{"compound": "Pb2MoO5", "space_group": "C2/m", "system": "(11-1) surface, ending in Pb over O, from the bulk band edges", "method": "HSE06", "VBM depth below vacuum [eV]": 5.95}
{"compound": "Ag2F5", "space_group": "P-1", "system": "(1-10) surface, ending in F over F and Ag2F2, from the bulk band edges", "method": "HSE06", "VBM depth below vacuum [eV]": 9.10}
{"compound": "NaSm3SiS7", "space_group": "P63", "system": "(10-10)-oriented surface, terminated by S over S and Sm, from the bulk band edges", "method": "r2SCAN", "remark": "4f levels left out", "VBM depth below vacuum [eV]": 6.14}
{"compound": "α-FeSO4", "system": "(1 1 2)-oriented surface, terminated by O over O, from the bulk band edges", "method": "r2SCAN+U", "VBM depth below vacuum [eV]": 6.90}
{"compound": "BaCa(CO3)2", "space_group": "P321", "system": "(0001)-oriented surface, terminated by a half-occupied layer of Ca over CO3, from the bulk band edges", "method": "r2SCAN", "VBM depth below vacuum [eV]": 5.16}
{"compound": "BaMoOF4", "space_group": "Pbcm", "system": "(0 0 1)-oriented surface, terminated by O over F, from the bulk band edges", "method": "r2SCAN+U", "VBM depth below vacuum [eV]": 6.12}
{"compound": "GeAs2Se4", "space_group": "R-3m", "system": "(10-14) surface, ending in half a plane of Ge over Se, from the bulk band edges", "method": "r2SCAN+rVV10", "VBM depth below vacuum [eV]": 4.99}
{"compound": "LaNb3O9", "space_group": "C2/m", "system": "(110) surface, ending in 2 O (out of NbO2) over Nb (out of NbO2) and O, from the bulk band edges", "method": "HSE06", "VBM depth below vacuum [eV]": 9.21}
{"compound": "CsTl", "space_group": "Fddd", "system": "(0 1 0)-oriented surface, terminated by CsTl over Cs4Tl4, from the bulk band edges", "method": "HSE06", "VBM depth below vacuum [eV]": 2.14}
{"compound": "Sr2PO3N", "space_group": "Pnma", "system": "(1 0 1)-oriented surface, terminated by 2 O over Sr, from the bulk band edges", "method": "HSE06", "VBM depth below vacuum [eV]": 5.11}
{"compound": "Al2SbP", "space_group": "I-42d", "system": "(1 0 1)-oriented surface, terminated by a half-occupied layer of Sb over Al, from the bulk band edges", "method": "r2SCAN+rVV10", "VBM depth below vacuum [eV]": 5.26}
{"compound": "Ba(PF6)F", "space_group": "P-1", "system": "(01-1) surface, ending in F over F, F and P, from the bulk band edges", "method": "r2SCAN", "VBM depth below vacuum [eV]": 9.62}
{"compound": "stannite Cu2HgGeS4", "space_group": "I-42m", "system": "(110) surface, ending in half a plane of Cu over S, from the bulk band edges", "method": "r2SCAN", "VBM depth below vacuum [eV]": 5.49}
{"compound": "BaLaAgS3", "space_group": "Cmcm", "system": "(0 1 1)-oriented surface, terminated by Ag over S, from the bulk band edges", "method": "HSE06", "VBM depth below vacuum [eV]": 6.09}
{"compound": "Si2Te3S", "space_group": "Cm", "system": "(2 0 -1)-oriented surface, terminated by Te over S, from the bulk band edges", "method": "r2SCAN+rVV10", "VBM depth below vacuum [eV]": 5.37}
{"compound": "Ba3In2O5F2", "space_group": "I4/mmm", "system": "(100) surface, ending in Ba3In2O5F2 over Ba3In2O5F2, from the bulk band edges", "method": "r2SCAN", "VBM depth below vacuum [eV]": 3.89}
{"compound": "PbZrF6", "space_group": "Cmme", "system": "(1 1 1)-oriented surface, terminated by a half-occupied layer of F over F, a half-occupied layer of F and Pb, from the bulk band edges", "method": "r2SCAN", "VBM depth below vacuum [eV]": 8.84}
{"compound": "β-Li2BeSiO4", "system": "(0 1 1)-oriented surface, terminated by a half-occupied layer of Li over LiO, from the bulk band edges", "method": "r2SCAN", "VBM depth below vacuum [eV]": 6.51}
{"compound": "SrMgAsF", "space_group": "P4/nmm", "system": "(1 0 2)-oriented surface, terminated by MgF over As, from the bulk band edges", "method": "HSE06", "VBM depth below vacuum [eV]": 4.31}
{"compound": "As2S5", "space_group": "Fdd2", "system": "(1 0 0)-oriented surface, terminated by AsS over S, from the bulk band edges", "method": "HSE06", "VBM depth below vacuum [eV]": 7.04}
{"compound": "Sr2ZrTiO6", "space_group": "I4/m", "system": "(0 0 1)-oriented surface, terminated by ZrTiO4 over Sr2O2, from the bulk band edges", "method": "r2SCAN", "VBM depth below vacuum [eV]": 5.98}
{"compound": "Zr3SnO8", "space_group": "P-43m", "system": "(2 1 1)-oriented surface, terminated by O (out of ZrSnO2) over O, a half-occupied layer of O and 2 Zr, from the bulk band edges", "method": "HSE06", "VBM depth below vacuum [eV]": 8.66}
{"compound": "Zn3V4(PO4)6", "space_group": "P-1", "system": "(01-1) surface, ending in 2 O over P, VO2, PO, 2 O, V, PO2, ZnO and O, from the bulk band edges", "method": "r2SCAN+U", "VBM depth below vacuum [eV]": 6.80}
{"compound": "cubic SrHfO3", "space_group": "Pm-3m", "system": "(210) surface, ending in half a plane of SrO over HfO2, from the bulk band edges", "method": "HSE06", "VBM depth below vacuum [eV]": 5.40}
{"compound": "MgBe2Se3", "space_group": "Cc", "system": "(010) surface, ending in MgBeSe over Se, from the bulk band edges", "method": "HSE06", "VBM depth below vacuum [eV]": 6.32}
{"compound": "Co3AsO8", "space_group": "C2/m", "system": "(1 1 -1)-oriented surface, terminated by CoAsO4 over 2 O, from the bulk band edges", "method": "r2SCAN+U", "VBM depth below vacuum [eV]": 7.19}
{"compound": "MnSc2SnO6", "space_group": "R3", "system": "(01-12)-oriented surface, terminated by O over O and 2 Sc, from the bulk band edges", "method": "r2SCAN+U", "VBM depth below vacuum [eV]": 4.70}
{"compound": "C20H12FeN8Pd", "space_group": "P-1", "system": "(0 0 1)-oriented surface, terminated by 2 H over N, from the bulk band edges", "method": "r2SCAN+rVV10", "VBM depth below vacuum [eV]": 5.00}
{"compound": "Ge3O4", "space_group": "Pbam", "system": "(0 1 0)-oriented surface, terminated by Ge over O and O, from the bulk band edges", "method": "r2SCAN", "VBM depth below vacuum [eV]": 5.28}
{"compound": "Sr2Co(BO3)2", "space_group": "C2/m", "system": "(1 1 -2)-oriented surface, terminated by O over O and Sr, from the bulk band edges", "method": "r2SCAN+U", "VBM depth below vacuum [eV]": 5.13}
{"compound": "KBiSe2", "space_group": "R-3m", "system": "(10-11) surface, ending in half a plane of Bi over Se, from the bulk band edges", "method": "HSE06", "VBM depth below vacuum [eV]": 4.91}
{"compound": "FeVO4·H2O", "space_group": "P-1", "system": "(1 -1 0)-oriented surface, terminated by H (out of H2O) over OH (out of H2O) and O, from the bulk band edges", "method": "HSE06", "VBM depth below vacuum [eV]": 8.26}